Simulation summary

aqueous [NbO(C$_{2}$HO$_{4}$)(C$_{2}$O$_{4}$)(H$_{2}$O)$_{2}$] complex, pentagonal bipyramidal, singlet, ligand bound by 4 carboxyl O, protonated at carboxyl O; ligand, in any protonation state: oxalate | B3LYP-D4/C-PCM with 12 explicit outer waters | avg. d(Nb–O_carboxyl): 2.179 Å | mean distance from niobium to its oxo oxygen atoms: 1.724 Å | Nb–water bond distance (avg.): 2.144 Å | number of hydrogen bonds donated to outer-sphere water molecules: 5 | H-bond count with outer waters (solute as acceptor): 6